Simulation summary

| crystal | symmetry | case | functional | result |
|---|---|---|---|---|
| Yb2AgAuIn4 | Amm2, No. 38 | uniaxial [010] strain of -1.5% | MACE-MPA-0 (machine-learned potential) | E_strained − E_unstrained 0.761 meV atom⁻¹; axial stress under uniaxial loading (tensile positive) -0.641 GPa |
| NpCu4Al8 | I4/mmm | +1.5% biaxial strain in the (001) plane | r²SCAN | magnetic moment per atom 0.3 Bohr magnetons per atom |
| Tl2ZnSnSe4 | I-42m | - | MS-PBEl | electron effective mass m* 0.38 m_e |
| Pd6AgAl2 | Fmmm | on the lattice of Pd6CuAl2 | GGA-PBEsol | electronic DOS in a window of about ±0.2 eV centered on the Fermi energy 0.345 states/eV per atom; shear modulus (VRH average) 62.61 GPa; isotropic Young's modulus in the Voigt–Reuss–Hill (VRH) scheme 171.7 GPa; ν (Hill average) 0.371; polycrystalline longitudinal elastic wave velocity vl 5.362 km s⁻¹; isotropic aggregate VS 2.425 km s⁻¹ |
| Pd3AuSn2Sb6 | R-3, No. 148 | - | r²SCAN | cell volume per atom 24 Å³ per atom |
| SrCrO2 | P4/mmm | +2% biaxial strain in the (100) plane | r²SCAN | magnetic moment per atom 0.0 Bohr magnetons per atom |
| Ru2AgSn4 | R-3m, No. 166 | - | OFR2 | electronic DOS in a window of about ±0.2 eV centered on the Fermi energy 0.573 states/eV per atom |
| orthorhombic perovskite YScO3 | - | +1.5% axial strain along [100] at fixed cross-section | r²SCAN | median ħω of optical transitions 8.739 eV; E_strained − E_unstrained 2.709 meV atom⁻¹; axial stress under uniaxial loading (tensile positive) 5.114 GPa |
| Mn5HgSe3Te3 | P3m1 | - | HSE | magnetic moment per atom 2.1 Bohr magnetons per atom |
| Na4AlGaF10 | C2/m, No. 12 | - | r²SCAN | median ħω of optical transitions 16.44 eV |
| Sr6AgIn | I4/mmm, No. 139 | uniaxial [110] strain of +1.5% | MACE-MPA-0 (machine-learned potential) | cell volume per atom 44 Å³ per atom |
| Fe2S3 | R-3c, No. 167 | - | GGA-PBEsol | electronic DOS in a window of about ±0.2 eV centered on the Fermi energy 0.601 states/eV per atom |